At the r2SCAN on rescaled RPBE geometries level, a F interstitial in Co (P6₃/mmc) (ferromagnetic phase, F₂ pressure of 1 bar, in the absence of compound formation) (remark: not checked against measurements; this functional tends to overestimate metals' moments) shows a log10 of the solubility in F atoms per host atom (100 °C) of -17.6, a log10 of the solubility in F atoms per host atom (400 °C) of -11.5 and a log10 of the solubility in F atoms per host atom (800 °C) of -8.7.
According to r2SCAN, a F interstitial in NbB₂ (P6/mmm) (p(F₂) = 1 bar, compound formation neglected) (remark: not checked against measurements; the real crystal is probably full of vacancies, unlike this ideal one) has a log10 of the solubility in F atoms per host atom (100 °C) of -49.5, a log10 of the solubility in F atoms per host atom (400 °C) of -29.5 and a log10 of the solubility in F atoms per host atom (800 °C) of -20.1.